Calculations on tetragonal Be2SiSe4 [I-4, no. 82] with AFQMC on cohesion (with the RPA's size correction) yield an AFQMC cohesive energy of 3.95 eV atom⁻¹ and a relative correlation contribution to the cohesive energy of 37 %. Calculations on rhombohedral BaMgAsF [R-3m, no. 166] with AFQMC on cohesion (with the RPA's size correction) yield an AFQMC cohesive energy of 4.03 eV atom⁻¹ and a relative correlation contribution to the cohesive energy of 32 %. Calculations on orthorhombic copper(I) sulfide [Cmc2_1, no. 36] with AFQMC on cohesion (with the RPA's size correction) yield an AFQMC cohesive energy of 3.61 eV atom⁻¹ and a relative correlation contribution to the cohesive energy of 55 %. Experiment gives Cu2S (phase not stated) a cohesive energy of 3.55 eV per atom (heats of formation). With AFQMC on cohesion (with the RPA's size correction), we obtain for orthorhombic dicesium disulfide [Immm, no. 71] an AFQMC cohesive energy of 3.04 eV atom⁻¹ and a relative correlation contribution to the cohesive energy of 42 %.